Calculations on hafnium tin carbide (Hf5Sn3C) (space group P6_3/mcm) with r²SCAN yield a bulk modulus of 130 GPa.
Calculations on HfPd15Pb4 intermetallic (space group P4/mmm) with r²SCAN yield a bulk modulus of 152 GPa.
Calculations on NaNd(CO3)2 (space group Pmc21) with r2SCAN+rVV10 yield a shear modulus of 38 GPa and a Young's modulus of 100 GPa.
With r²SCAN, we obtain for a (111)-oriented antiperovskite Mn3InN surface (space group Pm-3m) a surface energy of 1.22 J/m2.
With r²SCAN, we obtain for tantalum copper germanide (TaCuGe) (space group Pnma) a magnetic moment of 0.00 μB/atom.
With r²SCAN, we obtain for calcium protactinium fluoride (CaPaF6) (space group Fm-3m) a shear modulus of 21 GPa and a Young's modulus of 56 GPa.
With r2SCAN+rVV10, we obtain for niobium carbide (Nb3C2) (space group P-3m1) a volume of 13.0 Å³/atom.
With PBEsol, with HSE06's band energies, we obtain for CdAlAsSe (space group R3m) (carriers: electrons) an acoustic phonons' share of the electrons' resistance, to the nearest 5% of 5 % and an electrons' density-of-states mass on HSE06's bands of 0.13 mₑ.
With Boltzmann equation in r2SCAN, we obtain for Cu2BeSiTe4 (space group I-4) (temperature: 300) a mean lattice thermal conductivity at 300 K by the Boltzmann equation in r2SCAN of 11.18 W/(m K), a lattice thermal conductivity in its worst direction at 300 K by the Boltzmann equation in r2SCAN of 11.09 W/(m K), a ratio of the best direction's lattice thermal conductivity to the worst's at 300 K by the Boltzmann equation in r2SCAN of 1.02, a mean width of the phonons, as a share of their frequency, at 300 K by the Boltzmann equation in r2SCAN of 0.94 % and a share of the lattice thermal conductivity that is tunnelling between modes at 300 K by the Boltzmann equation in r2SCAN of 0.51 %.
Calculations on calcium zinc germanide (CaZnGe) (space group P6_3/mmc) with r²SCAN yield a width of the hyperbolic range of photon energy of 0.00 eV, a chroma C* of 8, a lightness L* of 81, a redness a* of -3, a yellowness b* of 7 and a share of sunlight that a flat surface absorbs of 48 %.
With r²SCAN, we obtain for KCu4S3 (space group P4/mmm) a formation energy of -0.52 eV/atom.
With r²SCAN, we obtain for KGaTe2 (space group I-42d) a formation energy of -0.81 eV/atom.
Calculations on magnesium manganese selenide (Mg4MnSe5) (space group I-4) with r2SCAN+rVV10, for one domain at 0 K yield a size of the longitudinal piezoelectric coefficient d along c of 0.0 pC/N.
Calculations on AgZnInTe3 (space group C2221) with HSE06 yield a calculated least direct gap of 1.27 eV.
With phonons alone in PBEsol, at 300 K, we obtain for Zr4CuGe (space group I422) a mean free path of electrons at 300 K of 2.1 nm.
With phonons alone in r2SCAN, at 300 K, we obtain for Y4GeS3 (space group Pm-3m) (spin-orbit: if heavy) a phonon-limited resistivity at 300 K in r2SCAN, with any correction for spin-orbit coupling of 25.95 μΩ cm and a mean free path of electrons at 300 K in r2SCAN, with any correction for spin-orbit coupling of 7.8 nm.
Calculations on barium strontium zinc phosphide (BaSrZnP2) (space group Cmc2_1) with r2SCAN's bands fitted to HSE06's (with spin-orbit coupling) yield a band gap of the bands used, in HSE06 with spin-orbit coupling of 1.28 eV.
With r2SCAN+rVV10, we obtain for the (102) surface of NbAu3 (space group P4/mmm) a work function of 4.89 eV.
With HSE06, we obtain for magnesium mercury selenide (MgHg2Se3) (space group Imm2) a calculated least direct gap of 0.93 eV and a calculated band gap with spin-orbit coupling of 0.83 eV.
With HSE06, we obtain for yttrium copper iodide (Y4CuI5) (space group C2/m) a density of 5.15 g/cm³ and an energy above competing phases of 14 meV/atom.
Calculations on TiV6Cr intermetallic (space group Pm-3) with r²SCAN yield a volume of 13.8 Å³/atom.
With the bands' velocities (r2SCAN, with PBEsol's spin-orbit correction), we obtain for K2PtAg3 intermetallic (space group R-3m) a plasma energy in r2SCAN, with any correction for spin-orbit coupling of 4.03 eV.
With r²SCAN, we obtain for MgCdSi2As4 (space group I-4) a volume of 23.6 Å³/atom.
Calculations on a (111)-oriented A15 V3Co surface (no spin) with r²SCAN yield a work function of 3.89 eV.
Calculations on zinc indium oxide (Zn4In2O7) (space group P6_3/mmc) with r²SCAN yield a formation energy of -1.64 eV/atom.
With r²SCAN, we obtain for manganese tin carbide (Mn3SnC) (space group Pm-3m) a share of sunlight that a flat surface absorbs of 46 %, a transmittance of daylight through a film 200 nm thick of 0.00 %, a plasmonic quality −ε1/ε2 at 555 nm of 0.00 and a reflectance at 555 nm of 48 %.
With r²SCAN, we obtain for LaMg4Pd intermetallic (space group Cmcm) a magnetic moment of 0.00 μB/atom.
With r2SCAN+rVV10, we obtain for silver telluride (AgTe5) (space group P-1) a magnetic moment of 0.00 μB/atom.
With r²SCAN, we obtain for lanthanum iridium silicide (LaIrSi3) (space group I4mm) a logarithmic mean energy of the phonons that couple in r2SCAN of 21.8 meV, a London penetration depth without defects in r2SCAN of 58 nm, a coherence length without defects in r2SCAN of 931 nm and a product of λ and the phonons' mean square energy in r2SCAN of 321 meV².
With r2SCAN+rVV10, we obtain for ordered Hf0.25Zr0.75O2 (space group P1) a formation energy of -3.81 eV/atom.
Calculations on Rb2Sb4S7 (space group P-1) with r2SCAN+rVV10 yield a formation energy of -0.66 eV/atom.
With derived from displacements and Berry phases for the dielectric response (r2SCAN+U), we obtain for lanthanum gadolinium copper oxide (LaGd2CuO6) (space group P-1) a lowest polar vibration of 117 cm⁻¹.